Calculated properties

the gas-phase reaction ZrCp2Me2 + H2O → ZrCpMe2(OH) + CpH / PBE0-D3(BJ) / imaginary frequency of the transition state (absolute value) 997 1/cm / RTS(O-H) for bond breaking 1.327 Å / RTS(Zr-C) for bond breaking 3.752 Å / transition-state C-H bond length (bond being formed) 1.317 Å / transition-state Zr-O bond length (bond being formed) 2.100 Å
gas-phase reaction BiH2(tBu) → BiH + isobutane / PBE0-D3(BJ) / imaginary frequency of the transition state (absolute value) 1139 1/cm / RTS(Bi-H) for bond breaking 1.801 Å / RTS(Bi-C) for bond breaking 2.613 Å / transition-state C-H bond length (bond being formed) 1.582 Å
gas-phase reaction GeH3(vinyl) → GeH2 + C2H4 / PBE0-D3(BJ) / imaginary frequency of the transition state (absolute value) 1108 1/cm / RTS(Ge-H) for bond breaking 1.577 Å / RTS(Ge-C) for bond breaking 2.158 Å / transition-state C-H bond length (bond being formed) 1.488 Å
gas-phase reaction Y(OMe)3 → YH(OMe)2 + HCHO / PBE0-D3(BJ) / imaginary frequency of the transition state (absolute value) 237 1/cm / RTS(C-H) for bond breaking 2.772 Å / RTS(Y-O) for bond breaking 2.388 Å / transition-state Y-H bond length (bond being formed) 2.063 Å
gas-phase reaction Si3H8 → Si(SiH3)2 + H2 / PBE0-D3(BJ) / imaginary frequency of the transition state (absolute value) 612 1/cm / shortest Si-H distance in the transition state (breaking bond) 1.577 Å / longest Si-H distance in the transition state (breaking bond) 1.656 Å / internuclear distance of the partially formed H-H bond in the activated complex 1.018 Å
the gas-phase reaction Sb(OEt)3 + H2O → Sb(OH)(OEt)2 + EtOH / PBE0-D3(BJ) / imaginary frequency of the transition state (absolute value) 373 1/cm / RTS(O-H) for bond breaking 1.361 Å / RTS(Sb-O) for bond breaking 2.187 Å / transition-state O-H bond length (bond being formed) 1.084 Å / transition-state Sb-O bond length (bond being formed) 2.284 Å
gas-phase reaction GaMe2(NHEt) → GaHMe2 + HN=CHMe / PBE0-D3(BJ) / imaginary frequency of the transition state (absolute value) 584 1/cm / RTS(C-H) for bond breaking 1.726 Å / RTS(Ga-N) for bond breaking 2.076 Å / transition-state Ga-H bond length (bond being formed) 1.697 Å
gas-phase reaction Se(NHtBu)2 → Se(NH2)(NHtBu) + Me2C=CH2 / PBE0-D3(BJ) / imaginary frequency of the transition state (absolute value) 1079 1/cm / RTS(C-H) for bond breaking 1.711 Å / RTS(N-C) for bond breaking 1.572 Å / transition-state N-H bond length (bond being formed) 1.138 Å
gas-phase reaction SiMe(NMe2)3 + HF → SiF(NMe2)3 + CH4 / PBE0-D3(BJ) / imaginary frequency of the transition state (absolute value) 879 1/cm / RTS(F-H) for bond breaking 1.185 Å / RTS(Si-C) for bond breaking 2.145 Å / transition-state C-H bond length (bond being formed) 1.322 Å / transition-state Si-F bond length (bond being formed) 2.072 Å
gas-phase reaction Al(C2H5)2(CH3) → AlH(C2H5)(CH3) + C2H4 / PBE0-D3(BJ) / imaginary frequency of the transition state (magnitude) 612 1/cm / r(C···H) of the scissile bond in the transition structure 1.759 Å / r(Al···C) of the scissile bond in the transition structure 2.158 Å / forming Al-H bond distance at the TS 1.67 Å
gas-phase reaction Zn(iPr)2 + H2O → Zn(iPr)(OH) + C3H8 / PBE0-D3(BJ) / imaginary frequency of the transition state (absolute value) 1352 1/cm / RTS(O-H) for bond breaking 1.224 Å / RTS(Zn-C) for bond breaking 2.214 Å / transition-state C-H bond length (bond being formed) 1.452 Å / transition-state Zn-O bond length (bond being formed) 2.019 Å
gas-phase reaction TaH(OEt)4 → Ta(OEt)3 + EtOH / PBE0-D3(BJ) / imaginary frequency of the transition state (absolute value) 1179 1/cm / RTS(Ta-H) for bond breaking 1.903 Å / RTS(Ta-O) for bond breaking 2.141 Å / transition-state O-H bond length (bond being formed) 1.203 Å
gas-phase reaction Hf(NEt2)(OMe)3 → HfH(OMe)3 + EtN=CHMe / PBE0-D3(BJ) / imaginary frequency of the transition state (absolute value) 292 1/cm / RTS(C-H) for bond breaking 1.820 Å / RTS(Hf-N) for bond breaking 2.338 Å / transition-state Hf-H bond length (bond being formed) 1.940 Å
the gas-phase reaction La(OMe)3 → LaH(OMe)2 + HCHO / PBE0-D3(BJ) / imaginary frequency of the transition state (absolute value) 163 1/cm / RTS(C-H) for bond breaking 2.916 Å / RTS(La-O) for bond breaking 2.655 Å / transition-state La-H bond length (bond being formed) 2.215 Å
gas-phase reaction SbH2(iPr) → SbH + C3H8 / PBE0-D3(BJ) / imaginary frequency of the transition state (absolute value) 1134 1/cm / RTS(Sb-H) for bond breaking 1.745 Å / RTS(Sb-C) for bond breaking 2.511 Å / transition-state C-H bond length (bond being formed) 1.484 Å
gas-phase reaction MoO2(Me-amd)2 + NH3 → MoO2(NH2)(Me-amd) + HMe-amd, Me-amd: N,N'-dimethylacetamidinato / PBE0-D3(BJ) / imaginary frequency of the transition state (absolute value) 1030 1/cm / RTS(N-H) for bond breaking 1.240 Å / RTS(Mo-N) for bond breaking 3.405 Å / transition-state N-H bond length (bond being formed) 1.318 Å / transition-state Mo-N bond length (bond being formed) 2.155 Å
the gas-phase reaction SiH3(NiPr2) + H2O → SiH2(NiPr2)(OH) + H2 / PBE0-D3(BJ) / imaginary frequency of the transition state (absolute value) 1150 1/cm / RTS(O-H) for bond breaking 1.124 Å / RTS(Si-H) for bond breaking 1.767 Å / internuclear distance of the partially formed H-H bond in the activated complex 1.136 Å / transition-state Si-O bond length (bond being formed) 1.896 Å
gas-phase reaction SiH3(OiPr) → SiH4 + Me2CO / PBE0-D3(BJ) / imaginary frequency of the transition state (absolute value) 746 1/cm / RTS(C-H) for bond breaking 1.503 Å / RTS(Si-O) for bond breaking 2.026 Å / transition-state Si-H bond length (bond being formed) 1.597 Å
the gas-phase reaction CH2CHI → C2H2 + HI / PBE0-D3(BJ) / imaginary frequency of the transition state (magnitude) 437 1/cm / r(C···H) of the scissile bond in the transition structure 1.11 Å / r(C···I) of the scissile bond in the transition structure 3.617 Å / forming I-H bond distance at the TS 2.662 Å
gas-phase reaction BCl2(OiPr) → BHCl2 + Me2CO / PBE0-D3(BJ) / imaginary frequency of the transition state (absolute value) 189 1/cm / RTS(C-H) for bond breaking 2.090 Å / RTS(B-O) for bond breaking 1.612 Å / transition-state B-H bond length (bond being formed) 1.222 Å
gas-phase reaction Si(CH3)3(N(C(CH3)(NCH3))(CH3)) → Si(CH2)(CH3)(N(C(CH3)(NCH3))(CH3)) + CH4 / PBE0-D3(BJ) / imaginary frequency of the transition state (magnitude) 1374 1/cm / r(C···H) of the scissile bond in the transition structure 1.526 Å / r(Si···C) of the scissile bond in the transition structure 2.385 Å / forming C-H bond distance at the TS 1.356 Å
the gas-phase reaction Ta(NtBu)(NEt2)3 → Ta(NtBu)H(NEt2)2 + EtN=CHMe / PBE0-D3(BJ) / imaginary frequency of the transition state (absolute value) 94 1/cm / RTS(C-H) for bond breaking 2.015 Å / RTS(Ta-N) for bond breaking 2.397 Å / transition-state Ta-H bond length (bond being formed) 1.839 Å
gas-phase reaction Sn(OiPr)4 + H2O → Sn(OH)(OiPr)3 + iPrOH / PBE0-D3(BJ) / imaginary frequency of the transition state (absolute value) 960 1/cm / RTS(O-H) for bond breaking 1.243 Å / RTS(Sn-O) for bond breaking 2.122 Å / transition-state O-H bond length (bond being formed) 1.185 Å / transition-state Sn-O bond length (bond being formed) 2.157 Å
gas-phase reaction Lu(OEt)3 → Lu(OH)(OEt)2 + C2H4 / PBE0-D3(BJ) / imaginary frequency of the transition state (absolute value) 1515 1/cm / RTS(C-H) for bond breaking 1.589 Å / RTS(O-C) for bond breaking 1.656 Å / transition-state O-H bond length (bond being formed) 1.124 Å
gas-phase reaction Mo(OEt)6 + H2O → Mo(OH)(OEt)5 + EtOH / PBE0-D3(BJ) / imaginary frequency of the transition state (absolute value) 544 1/cm / RTS(O-H) for bond breaking 1.145 Å / RTS(Mo-O) for bond breaking 2.208 Å / transition-state O-H bond length (bond being formed) 1.231 Å / transition-state Mo-O bond length (bond being formed) 2.213 Å
gas-phase reaction InCl2(OEt) → InCl2(OH) + C2H4 / PBE0-D3(BJ) / imaginary frequency of the transition state (absolute value) 1421 1/cm / RTS(C-H) for bond breaking 1.567 Å / RTS(O-C) for bond breaking 1.667 Å / transition-state O-H bond length (bond being formed) 1.131 Å
gas-phase reaction Ru(acac)3 + HF → RuF(acac)2 + Hacac, acac: acetylacetonato / PBE0-D3(BJ) / imaginary frequency of the transition state (absolute value) 154 1/cm / RTS(F-H) for bond breaking 0.983 Å / RTS(Ru-O) for bond breaking 2.775 Å / transition-state O-H bond length (bond being formed) 1.397 Å / transition-state Ru-F bond length (bond being formed) 2.448 Å
the gas-phase reaction S(OEt)2 → S(OH)(OEt) + C2H4 / ωB97M-V / imaginary frequency of the transition state (absolute value) 1472 1/cm / RTS(C-H) for bond breaking 1.320 Å / RTS(O-C) for bond breaking 2.086 Å / transition-state O-H bond length (bond being formed) 1.341 Å
gas-phase reaction Al(CH3CH(CH2)CH3)2(Me-amd) → Al(CH3NC(CH2)NCH3)(CH3CH(CH2)CH3) + CH3CH(CH3)CH3, Me-amd: N,N'-dimethylacetamidinate / PBE0-D3(BJ) / imaginary frequency of the transition state (magnitude) 1350 1/cm / r(C···H) of the scissile bond in the transition structure 1.532 Å / r(Al···C) of the scissile bond in the transition structure 2.245 Å / forming C-H bond distance at the TS 1.409 Å
the gas-phase reaction GeMe3(OiPr) → GeMe3(OH) + propene / PBE0-D3(BJ) / imaginary frequency of the transition state (absolute value) 1909 1/cm / RTS(C-H) for bond breaking 1.411 Å / RTS(O-C) for bond breaking 1.869 Å / transition-state O-H bond length (bond being formed) 1.236 Å
gas-phase reaction V(OEt)4 + NH3 → V(NH2)(OEt)3 + EtOH / PBE0-D3(BJ) / imaginary frequency of the transition state (absolute value) 971 1/cm / RTS(N-H) for bond breaking 1.345 Å / RTS(V-O) for bond breaking 2.052 Å / transition-state O-H bond length (bond being formed) 1.145 Å / transition-state V-N bond length (bond being formed) 2.055 Å
the gas-phase reaction RuCp2 + H2O → RuCp(OH) + CpH / PBE0-D3(BJ) / imaginary frequency of the transition state (absolute value) 1013 1/cm / RTS(O-H) for bond breaking 1.342 Å / RTS(Ru-C) for bond breaking 2.953 Å / transition-state C-H bond length (bond being formed) 1.273 Å / transition-state Ru-O bond length (bond being formed) 2.070 Å